NiHf$_{2}$GeSi (C2/m, monoclinic) / DFT (PBEsol) (remark: without LO-TO splitting) / highest phonon wavenumber at q = 0 (without LO–TO splitting) 429 cm-1
ZnMg$_{2}$SSe$_{2}$ (Cmc2$_{1}$, orthorhombic), (100) facet, thickness t = 6.2 Å / HISS+SOC / electron affinity χ 2.8 eV